## Rb2TeBr4I2 (I4/m), Se substituting for Br, 1 in 20
HSE results
remark: doubtful
c: 11.45 Å

## NaAuC2 (P-6m2, hexagonal)
GGA-PBEsol results
remark: doubtful
c: 5.177 Å

## HfTiNi2Si2 (Amm2, orthorhombic)
r²SCAN results
c: 13.61 Å
crystal density: 7.674 g/cm³
mean nearest-neighbor separation: 2.494 Å
mean Hf–neighbor distance (12 nearest neighbors): 2.921 Å

## Ag3Au3Sn4Sb4 (P-1, triclinic)
GGA-PBEsol results
remark: doubtful
c: 8.311 Å